Simulation summary

At the r²SCAN level, a germanium atom occupying an arsenic lattice site (site 4 of 7) in In6Al2As7Sb in P3m1, #156 (14.3% Ge doping) shows a calculated energy gap between occupied and unoccupied states of 0.000 eV. According to PBEsol, a selenium atom occupying a chlorine lattice site in a sheet of indium aluminum chloride InAlCl6 (on 1 of 24 sublattice sites) has a calculated energy gap between occupied and unoccupied states of 0.896 eV. At the r²SCAN level, InGa2AsSb2 in P3m1 shows a calculated energy gap between occupied and unoccupied states of 0.000 eV. According to N12, a neutral missing indium atom (next to 4 Sb) in In3Al2AsSb4 in C2, #5 (30-atom host supercell) has a calculated energy gap between occupied and unoccupied states of 0.000 eV. According to rVV10, an arsenic atom occupying a selenium lattice site (site 3 of 3) in Hf3Sn2S7Se3 in P3m1, #156 (on 1 of 9 sublattice sites) (remark: doubtful: the moment doesn't fit the electron count, so bands are partly filled on this k-mesh) has a calculated energy gap between occupied and unoccupied states of 0.000 eV. At the r²SCAN+D3(BJ) level, N substituting for C in Y2CSe in P63/mmc (1 in 8) shows a calculated energy gap between occupied and unoccupied states of 0.000 eV. According to r²SCAN0, an arsenic atom occupying a tellurium lattice site (site 2 of 4) in Cd5ZnSe2Te4 in P3m1, #156 (on 1 of 16 sublattice sites) has a calculated energy gap between occupied and unoccupied states of 0.000 eV. According to PBEsol, a neutral Se-on-Sn antisite in Pb3SnSSe3 in P1 (32-atom cell) (remark: doubtful: the cells may differ in a second way, such as a distortion that only some of them made, so their differences needn't come from the stated change) has a calculated energy gap between occupied and unoccupied states of 0.000 eV. According to r²SCAN, neutral hydrogen at an interstitial site in In2Ga4P3As3 in P-4m2, #115 (24-atom host supercell) has a calculated energy gap between occupied and unoccupied states of 0.229 eV. According to HSE06, a neutral native antimony interstitial in Ga6P3As2Sb in Pmm2, #25 (24-atom host supercell) has a calculated energy gap between occupied and unoccupied states of 0.000 eV. According to revPBE0, a neutral native vanadium interstitial in MgMnVP2O8F2 in P-1, #2 (30-atom host supercell) has a calculated energy gap between occupied and unoccupied states of 2.454 eV, a net spin magnetic moment per cell of 17 μB and a maximum atom-resolved spin moment of 4.608 μB. At the RS-DDH level, Ge substituting for V in Ca3V2O8 in C2/m (1 in 8) shows a calculated energy gap between occupied and unoccupied states of 3.095 eV, a net spin magnetic moment per cell of 1 μB and a maximum atom-resolved spin moment of 0.774 μB. According to DD-PBE0, a molybdenum atom occupying a magnesium lattice site in orthorhombic magnesium silicon nitride in Pna21, #33 (on 1 of 8 sublattice sites) has a calculated energy gap between occupied and unoccupied states of 2.601 eV, a net spin magnetic moment per cell of 2 μB and a maximum atom-resolved spin moment of 1.148 μB. According to LDA, the calcium bismuth antimonide Ca3Bi2Sb in P-31m, #162 has a calculated energy gap between occupied and unoccupied states of 0.000 eV. At the HSE06 level, Mn substituting for Zn in MgZnO2 in I-42d (under +0.75% of biaxial strain in the (001) plane, 1 in 8) shows a calculated energy gap between occupied and unoccupied states of 2.429 eV, a net spin magnetic moment per cell of 5 μB and a maximum atom-resolved spin moment of 4.467 μB. According to PBEsol, a chromium atom occupying an indium lattice site in thortveitite-type indium germanate (on 1 of 6 sublattice sites) has a calculated energy gap between occupied and unoccupied states of 0.500 eV.